{"compound": "BiScIrO6", "space_group": "P-31c", "method": "DFT (r2SCAN)", "vib. free energy (50 K) [meV per atom]": 62, "vib. free energy (100 K) [meV per atom]": 59, "vib. free energy (200 K) [meV per atom]": 48, "vib. free energy (298 K) [meV per atom]": 30, "vib. free energy (600 K) [meV per atom]": -64, "vib. free energy (1000 K) [meV per atom]": -245}
{"compound": "titanium boride Ti5B6", "space_group": "Cmmm, no. 65", "method": "DFT (r2SCAN)", "mean Ti on-site force constant [N/m]": 255, "mean B on-site force constant [N/m]": 242}
{"compound": "BaAl2O(BO3)2", "space_group": "R32, no. 155", "method": "DFT (r2SCAN)", "largest longitudinal piezoelectric stress constant [C/m²]": 0.29, "highest longitudinal piezoelectric charge constant d [pC/N]": 2.7, "highest shear-mode piezoelectric charge coefficient [pC/N]": 12.3, "magnitude of the piezoelectric charge constant under hydrostatic pressure [pC/N]": 0.0, "highest longitudinal piezoelectric coefficient g [mV m/N]": 47.2, "square of the maximum thickness-mode electromechanical coupling factor [%]": 0.8}
{"compound": "HoCrTeO6", "space_group": "P-31c, no. 163", "system": "absolute temperature 600 K", "method": "r2SCAN+U", "phonon frequency at 50% of cumulative κ_lat (grain size 100 nm) [cm-1]": 86, "phonon frequency at 90% of cumulative κ_lat (grain size 100 nm) [cm-1]": 323}
{"compound": "silver manganese oxide AgMnO2", "space_group": "C2/m, no. 12", "method": "r2SCAN+U", "mean Ag on-site force constant [N/m]": 136, "mean Mn on-site force constant [N/m]": 307, "mean O on-site force constant [N/m]": 202}
{"compound": "Bi12SiO20", "space_group": "I23", "system": "electrons", "method": "HSE06+SOC", "thermoelectric power at 300 K and a carrier density of 1e+18 cm⁻³ [uV/K]": -538, "thermoelectric power at 300 K and a carrier density of 1e+19 cm⁻³ [uV/K]": -341, "thermoelectric power at 300 K and a carrier density of 1e+20 cm⁻³ [uV/K]": -156, "thermoelectric power at 300 K and a carrier density of 1e+21 cm⁻³ [uV/K]": -42}
{"compound": "Sr5V3O12(O2)", "space_group": "P6_3/m, no. 176", "system": "V 2p core electrons, reference: vanadium, in space group 229", "method": "DFT (r2SCAN)", "binding energy E_B (E_F = 0) [eV]": 514.94, "core-electron binding energy shift (ΔCEBE) [eV]": 2.84, "core-level shift excluding final-state screening [eV]": 1.18, "final-state contribution to the core-level shift [eV]": 1.66}
{"compound": "LaInTeO6", "space_group": "P312", "method": "DFT (r2SCAN)", "ordinary index of refraction n_o (E ⊥ c)": 1.945, "index of refraction for c-polarized light": 1.873}